DFT results

Formula	Symmetry	System	Theory	Remark	Result
silicon	Fd3̄m	B substituting for Si at an intrinsic stacking fault (ISF) on (111), net charge 0, dopant plus its carrier, as at high doping levels	r2SCAN (VASP)	-	Bader charge of B (on the site nearest the fault plane) -1.1 e; shortest B-Si distance (on the site nearest the fault plane) 2.088 Å; displacement of B off its site (on the site nearest the fault plane) 0.00 Å; Bader charge of B (far from the fault) -1.2 e; shortest B-Si distance (far from the fault) 2.077 Å; displacement of B off its site (far from the fault) 0.00 Å
a-In–Ga–Zn–O with cation ratio In:Ga:Zn = 2:1:3	-	O atom (neighbours Zn at 1.96 Å (which has 4 O), Zn at 1.98 Å (4 O), In at 2.08 Å (5 O), In at 2.51 Å (6 O)), defect-free, melt-quenched sample 2	r²SCAN	not checked against measurements; a learned potential made the glass	initial-state O 1s binding-energy shift (relative to its element's mean in the defect-free film) -0.06 eV
the reaction AlFI2* → AlFI* + I* on Al/Co-terminated CoAl(110)	-	-	harmonic transition-state theory on RPBE//rev-vdW-DF2	-	log10 of the reaction probability per collision from the gas (300 °C) 0.0
P-4m2 Si₃Ge containing P_Ge substitutional defects at 3.8×10²⁰ cm⁻³ (3.12% of all Ge sites)	-	ordered alloy, periodically repeated neutral dopants, lattice constants fixed at the undoped r2SCAN values, no SOC	HSE06 on r2SCAN geometries	not checked against measurements	shift of the valence band edge on doping (aligned at the host's cores) -0.026 eV; spectral weight kept by the valence band edge 98 %; share of the valence band edge on P 0.5 %; shift of the conduction band edge on doping (aligned at the host's cores) -0.082 eV; spectral weight kept by the conduction band edge 95 %; share of the conduction band edge on P 4.6 %
Co(CO)₄(ads) on CoSi₂(111) with Si termination and a precoverage of 16.1 Si/nm²	-	lateral cell area: 1.12 nm²	rev-vdW-DF2	-	shortest bond from adsorbate Co to surface Si 2.44 Å; longest Co-C bond length within the adsorbate 1.79 Å; C-O bond length within the adsorbate 1.15 Å
the reaction Rh(acac)(CO)2* → Rh(CO)2* + acac* on Rh(111) precovered with 10.2 O per nm²	-	1.57 nm² cell, acac: acetylacetonate	harmonic transition-state theory on rev-vdW-DF2	this method missed its lab check on clean surfaces' barriers; a lower path may have been missed; may be too fast, as any rise to the separated fragments isn't counted	log10 of the forward rate constant in s⁻¹ (200 °C) 5.8; log10 of the forward rate constant in s⁻¹ (300 °C) 7.1; log10 of the forward rate constant in s⁻¹ (400 °C) 8.0
aqueous cleavage of the Si-O bond of SiH-O at a corner of the cage Si4O6, whose other corners bear H (a cluster model of hydrogen silsesquioxane) by F⁻	-	3 added explicit waters, c(etchant) = 1 mol/L, along the associative path	ωB97M-V/SMD//B3LYP-D4	this method missed its lab check; the change with temperature is unreliable; rough, as its top isn't a saddle	Gibbs energy barrier at 80 °C (largest rise from the reactants or any minimum reached first) 54.4 kJ/mol; log10 of the Eyring rate per bond in s⁻¹ (80 °C, 1 mol/L of etchant) 4.8
bare Si(001)-(2×1) surface, biaxial strain −1.5%	-	neutral Ge atom on Si's site, lateral cell area of 2.29 nm²	HSE06-D3(BJ)//r2SCAN+rVV10	r2SCAN+rVV10 missed its lab check	segregation energy from the ninth atomic layer to the top atomic layer (negative if favourable) -0.35 eV; segregation energy from the ninth atomic layer to the second atomic layer (negative if favourable) -0.02 eV; segregation energy from the ninth atomic layer to the third atomic layer (between the dimer rows) (negative if favourable) -0.04 eV; segregation energy from the ninth atomic layer to the third atomic layer (under a dimer row) (negative if favourable) 0.04 eV; segregation energy from the ninth atomic layer to the fourth atomic layer (between the dimer rows) (negative if favourable) -0.04 eV; segregation energy from the ninth atomic layer to the fourth atomic layer (under a dimer row) (negative if favourable) 0.03 eV
ScAl7N8	Cm	Sn on Al's site, an ordered alloy, on the 2a site with 4 N neighbours at a mean 1.91 Å	DD-RSH-CAM	-	distance from the Sn atom to its nearest neighbour, N (charge -3) 2.27 Å; displacement of the Sn atom from the lattice site (charge -3) 0.40 Å
the reaction MoHOCl3* + H* → MoOCl3* + H2* on Mo(110)	-	-	harmonic transition-state theory on RPBE//rev-vdW-DF2	only an estimate, as no saddle converged	log10 of the forward rate constant in s⁻¹ (200 °C, per site at unit coverages) 4.6; log10 of the forward rate constant in s⁻¹ (300 °C, per site at unit coverages) 6.4; log10 of the forward rate constant in s⁻¹ (400 °C, per site at unit coverages) 7.6; log10 of the backward rate constant in s⁻¹ (300 °C, per site at unit coverages) 11.8
a-Ga-Zn-O (cation ratio Ga:Zn = 5:1)	-	O atom (neighbours Ga at 1.81 Å (which has 3 O), Ga at 1.88 Å (4 O), Ga at 1.97 Å (5 O); 1.96 Å from the defect) at an O vacancy holding one H (charge 0; as H on metal; the missing O was bonded to 3 Ga; nearest metals Ga at 1.6 Å, Ga at 1.7 Å, Ga at 1.9 Å, Zn at 3.2 Å and Ga at 3.3 Å)	HSE06 on r2SCAN geometries	a learned potential made the glass; this form is never the stable one in HSE06	net s spin on the atom (in its PAW sphere) 0.005 electrons; net p spin on the atom (in its PAW sphere) 0.078 electrons
MoOBr₄* on the Si-terminated hexagonal MoSi₂(101̄1) surface	-	-	detailed balance with unit sticking on rev-vdW-DF2	this method missed its lab check on binding energies; the surface itself rearranges	log10 of the desorption rate constant in s⁻¹ (200 °C) -17.6; log10 of the desorption rate constant in s⁻¹ (300 °C) -11.4; log10 of the desorption rate constant in s⁻¹ (400 °C) -7.0
a free-standing (101) film of 6 cation layers cut from tetragonal (P42/nmc) ZrO2	-	indexed on a 3.6 × 3.6 × 5.2 Å cell, bare, doped with 1 La for Zr and 1 interstitial H per 45 Å² cell, dopants in the second cation layer	LDA on r2SCAN+rVV10 geometries	the same calculation in r2SCAN+rVV10 missed its lab check	segregation energy from the film's middle (negative if favorable) -0.545 eV per La
amorphous sp²-bonded BN	-	one Kr atom, at one cell's lowest site, centred 3.07 Å from the nearest atom of the undisturbed glass, closest contact Kr to B 3.14 Å	PBE0-D3(BJ) on r2SCAN+rVV10 geometries	not checked against measurements; the glass is a bond-switching model	solution energy (from the free gas, negative if bound) -0.20 eV
bare (111) face of platinum	-	reaction HfCp2Cl2 → Hf(C5H5)2Cl* + Cl* (HfCp2Cl2 = dichlorobis(cyclopentadienyl)hafnium), surface cell area 1.07 nm², p = 10 Pa	transition-state theory on optB88-vdW//r2SCAN+rVV10	r2SCAN+rVV10 missed its lab check on sticking probabilities; a lower, reacted state exists; its electronic state is in doubt; the saddle covers only part of the step; the saddle may be that of another motion	log10 of the rate constant of the reaction from the adsorbed state in s⁻¹ (250 °C) 10.2
free pair of neutral cobalt and yttrium atoms	-	lowest-energy state found, classical scattering from the repulsive branch, as a function of c.m. collision energy	scalar-relativistic MP2	not checked against measurements; less sure, as one determinant describes the pair poorly; far from CCSD(T), as second order isn't enough	momentum-transfer cross section (at 100 eV) 3.53 Å²; momentum-transfer cross section (at 300 eV) 2.33 Å²; momentum-transfer cross section (at 1000 eV) 1.35 Å²; momentum-transfer cross section (at 3000 eV) 0.702 Å²